{"compound": "gas-phase abstraction process Al(CH₃CH(CH₃)O)(CH₃)₂ + NH₂ → Al(CH₃C(CH₃)O)(CH₃)₂ + NH₃", "method": "CCSD(T)//ωB97X-D3(BJ)", "ΔHr(T = 298 K) [kJ/mol]": -56.1}
{"compound": "ligand-exchange pathway from ZrCl₄ + SiF₄ to ZrCl₃F + SiClF₃ in the gas phase", "method": "r²SCAN-D4//ωB97X-D3(BJ)", "remark": "not checked against measurements", "ΔHr(T = 298 K) [kJ/mol]": 32.3}
{"compound": "gas-phase abstraction Pt(CH3)3Cp + CH3 → Pt(CH2)(CH3)2Cp + CH4", "method": "PW6B95-D3(BJ)//ωB97X-D3(BJ)", "remark": "the same calculation in ωB97M-V missed its lab check on transition metals' reaction enthalpies", "ΔHr(T = 298 K) [kJ/mol]": -25.3}
{"compound": "gas-phase protolysis Ir(EtCp)(CO)2 + N2H4 → Ir(NH2NH)(CO)2 + EtCpH", "system": "EtCpH: 1-ethylcyclopentadiene", "method": "PBE0-D3(BJ)//ωB97X-D3(BJ)", "remark": "the same calculation in ωB97M-V missed its lab check on transition metals' reaction enthalpies", "ΔHr(T = 298 K) [kJ/mol]": 90.8}
{"compound": "insertion channel of the gas-phase SiF₂ + SiH₂I₂ reaction leading to SiHF₂SiHI₂", "method": "r²SCAN-D4//ωB97X-D3(BJ)", "ΔHr(T = 298 K) [kJ/mol]": -144.2}
{"compound": "gas-phase reaction MoHCl₃ + H₂ → MoH₂Cl₂ + HCl", "method": "r²SCAN-D4//ωB97X-D3(BJ)", "remark": "the same calculation in ωB97M-V missed its lab check on transition metals' reaction enthalpies", "ΔHr(T = 298 K) [kJ/mol]": 140.6}
{"compound": "the gas-phase reaction CoCp2 + Si(OCH3)(OSiH3)3 → Co(CH3O)Cp + Si(OSiH3)3(cyclo[CHCHCHCHCH])", "system": "second reactant: a molecular model of a methoxy group; surface modeled: silica", "method": "r²SCAN-D4//ωB97X-D3(BJ)", "remark": "not checked against measurements", "ΔHr(T = 298 K) [kJ/mol]": 212.3}
{"compound": "gas-phase reaction PtClI(CO)₂ + HI → PtI₂(CO)₂ + HCl", "method": "PW6B95-D3(BJ)//ωB97X-D3(BJ)", "remark": "the same calculation in ωB97M-V missed its lab check on transition metals' reaction enthalpies", "ΔHr(T = 298 K) [kJ/mol]": -51.4}
{"compound": "reaction of Ni(dmap)2 with CH₃ in the gas phase to form Ni(CH₃N(CH₃)CH₂CH(CH₂)O)(dmap) + CH₄", "system": "dmap: 1-dimethylamino-2-propoxide", "method": "PBE0-D3(BJ)//ωB97X-D3(BJ)", "remark": "the same calculation in ωB97M-V missed its lab check on transition metals' reaction enthalpies", "ΔHr(T = 298 K) [kJ/mol]": -13.0}
{"compound": "the gas-phase ligand exchange WH3(O)Cl + BH3 → WH4(O) + BH2Cl", "method": "CCSD(T)//ωB97X-D3(BJ)", "remark": "not checked against measurements", "ΔHr(T = 298 K) [kJ/mol]": 100.5}
{"compound": "ligand-exchange pathway from Ga(CH₃)₂F + Al(CH₃)₃ to Ga(CH₃)₃ + Al(CH₃)₂F in the gas phase", "method": "ωB97M-V//ωB97X-D3(BJ)", "remark": "not checked against measurements", "ΔHr(T = 298 K) [kJ/mol]": -70.4, "ΔG of reaction at 100 °C and 1 bar [kJ/mol]": -70.3, "ΔG of reaction at 200 °C and 1 bar [kJ/mol]": -70.3, "ΔG of reaction at 300 °C and 1 bar [kJ/mol]": -70.2, "ΔG of reaction at 400 °C and 1 bar [kJ/mol]": -70.1}
{"compound": "ligand-exchange pathway from W(CH₃)Cl₄ + Al(CH₃)₃ to W(CH₃)₂Cl₃ + Al(CH₃)₂Cl in the gas phase", "method": "PBE0-D3(BJ)//ωB97X-D3(BJ)", "remark": "not checked against measurements; strong spin-orbit coupling is left out", "ΔHr(T = 298 K) [kJ/mol]": -68.5}
{"compound": "gas-phase protonolysis MoO₂F₂ + (CH₃)₃CNH₂ → MoO₂((CH₃)₃CNH)F + HF", "method": "CCSD(T)//ωB97X-D3(BJ)", "remark": "the same calculation in ωB97M-V missed its lab check on transition metals' reaction enthalpies", "ΔHr(T = 298 K) [kJ/mol]": 8.1}
{"compound": "insertion channel of the gas-phase SiH₂ + MoI₄ reaction leading to Mo(SiH₂I)I₃", "method": "ωB97M-V//ωB97X-D3(BJ)", "remark": "this method missed its lab check on transition metals' reaction enthalpies; the bond is only partly broken in the product", "ΔHr(T = 298 K) [kJ/mol]": -207.4, "ΔG of reaction at 100 °C and 1 bar [kJ/mol]": -153.7, "ΔG of reaction at 200 °C and 1 bar [kJ/mol]": -138.9, "ΔG of reaction at 300 °C and 1 bar [kJ/mol]": -124.3, "ΔG of reaction at 400 °C and 1 bar [kJ/mol]": -109.8}
{"compound": "gas-phase reaction WBr₅ + H₂O₂ → W(OOH)Br₄ + HBr", "method": "ωB97M-V//ωB97X-D3(BJ)", "remark": "this method missed its lab check on transition metals' reaction enthalpies; strong spin-orbit coupling is left out", "ΔHr(T = 298 K) [kJ/mol]": -28.2, "ΔG of reaction at 100 °C and 1 bar [kJ/mol]": -21.2, "ΔG of reaction at 200 °C and 1 bar [kJ/mol]": -19.6, "ΔG of reaction at 300 °C and 1 bar [kJ/mol]": -18.1, "ΔG of reaction at 400 °C and 1 bar [kJ/mol]": -16.8}
{"compound": "gas-phase reaction Nb(CH₃)₃Cl₂ + HI → Nb(CH₃)₂Cl₂I + CH₄", "method": "PW6B95-D3(BJ)//ωB97X-D3(BJ)", "remark": "the same calculation in ωB97M-V missed its lab check on transition metals' reaction enthalpies", "ΔHr(T = 298 K) [kJ/mol]": -148.7}
{"compound": "gas-phase ligand exchange Ir(acac)(cod) + AlCl3 → Ir(cod)Cl + Al(acac)Cl2", "system": "acac: acetylacetonate, cod: 1,5-cyclooctadiene", "method": "PBE0-D3(BJ)//ωB97X-D3(BJ)", "remark": "not checked against measurements", "ΔHr(T = 298 K) [kJ/mol]": -73.8}
{"compound": "abstraction GeH₄(g) + F(g) → GeH₃(g) + HF(g)", "method": "r²SCAN-D4//ωB97X-D3(BJ)", "ΔHr(T = 298 K) [kJ/mol]": -208.7}
{"compound": "ligand-exchange pathway from InF₃ + BCl₃ to InClF₂ + BCl₂F in the gas phase", "method": "PBE0-D3(BJ)//ωB97X-D3(BJ)", "remark": "not checked against measurements", "ΔHr(T = 298 K) [kJ/mol]": -120.5}
{"compound": "ligand-exchange pathway from MoBr₄ + SiH(CH₃)₃ to MoHBr₃ + SiBr(CH₃)₃ in the gas phase", "method": "PBE0-D3(BJ)//ωB97X-D3(BJ)", "remark": "not checked against measurements", "ΔHr(T = 298 K) [kJ/mol]": 8.8}
{"compound": "gas-phase oxidative addition Ir(C₂H₄)(acac) + CH₃OH → IrH(C₂H₄)(CH₃O)(acac)", "system": "acac: acetylacetonate", "method": "PW6B95-D3(BJ)//ωB97X-D3(BJ)", "remark": "the same calculation in ωB97M-V missed its lab check on transition metals' reaction enthalpies", "ΔHr(T = 298 K) [kJ/mol]": -109.5}
{"compound": "gas-phase reaction Ta(CH₃)₃Cl₂ + CH₃SH → Ta(CH₃S)(CH₃)₂Cl₂ + CH₄", "method": "r²SCAN-D4//ωB97X-D3(BJ)", "remark": "the same calculation in ωB97M-V missed its lab check on transition metals' reaction enthalpies", "ΔHr(T = 298 K) [kJ/mol]": -110.4}
{"compound": "insertion channel of the gas-phase SiF₂ + B(CH₃)₃ reaction leading to CH₃B(CH₃)SiF₂CH₃", "method": "PBE0-D3(BJ)//ωB97X-D3(BJ)", "ΔHr(T = 298 K) [kJ/mol]": -129.6}
{"compound": "gas-phase reaction SiH(CH₃)₂(OCH₃) + CH₃OH → SiH(CH₃)(OCH₃)₂ + CH₄", "method": "CCSD(T)//ωB97X-D3(BJ)", "ΔHr(T = 298 K) [kJ/mol]": -117.2}